First-principles data

formula  symmetry  system  theory  mean density of states in a window of roughly ±0.2 eV centred on E_F [states/eV per atom]
Y4CTe2  C2/m  (001) slab, 21.8 Å film  r2SCAN meta-GGA  0.551
CuAu2  I4/mmm  (001) slab, 11.0 Å film  r2SCAN meta-GGA  0.244